Calculated properties

Calculations on the (110) surface of Mg2Sc2MnS6 in C2/m (10.4 Å film) with r2SCAN yield an ionization potential of 5.3 eV.

Calculations on VNb3O8 in Pm, monoclinic with PBEsol yield a net magnetic moment of 0.2 μB per atom.

Calculations on a neutral nitrogen vacancy (V_N) in AuMn3N in Pm-3m, cubic (35-atom supercell) with PBEsol (remark: not the ground state) yield a density of states within about 0.4 eV of the Fermi level of 0.804 states/eV per atom, a spin polarisation near the Fermi level of -12.94 %, a net spin moment of the cell of 66.12 μB and a largest spin moment on one atom of 2.942 μB.

With r2SCAN, we obtain for a neutral Rh vacancy (next to 4 Hf, 1 Mg and 3 Zn) in MgHf2Rh4Zn in R-3m (32-atom cell) a density of states within about 0.4 eV of the Fermi level of 0.343 states/eV per atom.

With HSE06, we obtain for As substituting for Ir in VIr3 in Pm-3m (1 in 24) a substitution energy of 1.5 eV.

With LDA, we obtain for the (100) surface of BaZnO2 in Pnma (14.9 Å film) (remark: doubtful: it includes the strain energy of another functional's geometry) a surface energy of 1.1 J/m².

Calculations on CdMn2Br6 in C2/m with HSE06 (remark: doubtful: it includes the strain energy of another functional's geometry) yield a formation energy of -1.3 eV per atom.

With rVV10, we obtain for a 2D sheet of PtTiSe4 in C2/m, monoclinic (3-layer) an ionization potential of 5.4 eV.